MnCrTa2N2 (P4mm, no. 99) | r2SCAN | incompressibility 224 GPa
Pt4CuIn4 (P-6m2) | r2SCAN | incompressibility 137 GPa
ScZrMn3Co (Amm2, no. 38) | r2SCAN | incompressibility 95 GPa
Mn2Ir3Al3 (P4/mmm, no. 123) | r2SCAN | incompressibility 172 GPa